the reaction RuCp2* → Ru(Cp)* + (Cp)* on Ru(0001) precovered with 7.5 CO per nm², 1.59 nm² cell / RPBE//rev-vdW-DF2 (remark: DFT didn't follow the whole path; the clean surface's value is doubtful) / energy of the transition state less that on the clean surface, both relative to the gas 0.62 eV
reaction MoH2Cp2* + H* → MoHCp2* + H2* on Mo(110) precovered with 4.6 H per nm², 1.75 nm² of surface per periodic cell / optB88-vdW//rev-vdW-DF2 (remark: the same calculation in rev-vdW-DF2 missed its lab check on clean surfaces' barriers; the clean surface was searched harder than the layer; only an estimate, as no saddle converged; the clean surface's cell may differ in width; the clean surface's value is doubtful) / energy of the transition state less that on the clean surface, both relative to the gas -0.56 eV